Formula & Space group & System & Theory & Remark & Result \\
\hline
ordered InAl0.5Ga0.5Se3 & P1, #1 & +2.25% uniaxial strain along [001] & HSE06 & - & maximum first-shell bond length around selenium 2.657 Å \\
ZnHg5Se5Te & P3, #143 & +3% biaxial strain in the (0001) plane, other dimensions held & r2SCAN50 & - & calculated VBM–CBM gap 2.29 eV \\
PtNi2Ti & P4/mmm, #123 & - & PBEsol & without LO-TO splitting & top zone-centre optical mode 245 cm⁻¹ \\
MgPb3Hg2Te6 & C2 & - & HSE06 & - & average distance from the Pb site to its 4 nearest neighbors 3.138 Å \\
CdCs2F4 & I4/mmm, #139 & - & HSEsol & - & calculated VBM–CBM gap 6.03 eV \\
Pb2FeBiO6 & Fm-3m & on the lattice of Ba2FeBiO6 & LAK & - & N(E) within ~0.2 eV of EF 0.135 states/eV per atom; spin polarization P close to the Fermi level 41.37 %; maximum spin magnetic moment on a single atom 3.129 μB \\
CoIrNb6 & I4/mmm, #139 & - & PBEsol & - & enthalpy of formation -0.14 eV atom⁻¹ \\
ZnCu2Pt6 & Fmmm, #69 & - & r2SCAN+rVV10 & - & N(E) within ~0.2 eV of EF 0.830 states/eV per atom \\
Ga2Ir3Fe & P4/mmm, #123 & - & LDA & - & N(E) within ~0.2 eV of EF 0.504 states/eV per atom; spin polarization P close to the Fermi level -47.90 %; maximum spin magnetic moment on a single atom 3.022 μB \\
Fe3Pt2Co3 & R-3m, #166 & - & HSE06 & - & mean atomic volume 13.3 Å3/atom \\
Ni3Ta & Pm-3m, #221 & - & HSE06 & - & calculated VBM–CBM gap 0.00 eV \\
Ni6PdFe5 & Cmmm, #65 & -3% uniaxial strain along [100] & PBEsol & - & maximum first-shell bond length around nickel 2.628 Å; average Poisson strain 1.238 % \\
ZnGaAsS & R3m & - & r2SCAN+D3(BJ)-ATM & - & mean atomic volume 21.0 Å3/atom \\
hexagonal Co3N & - & -0.5% biaxial strain in the (11-20) plane & PBEsol & doubtful & net magnetic moment μ 0.61 μB per atom \\
CdHg3Zn3Te7 & R3m & -2.4% biaxial strain in the (0001) plane & r2SCAN & - & a-axis length 4.394 Å; lattice constant c 78.99 Å; ρ 6.803 g/cm³; nearest-neighbor distance averaged over all atoms 2.710 Å; minimum first-shell distance around Cd 2.783 Å; maximum first-shell bond length around cadmium 2.808 Å \\
MnHf6AsP & P-6, #174 & spins alternating (10-11) planes & optPBE-vdW & - & N(E) within ~0.4 eV of EF 0.817 states/eV per atom \\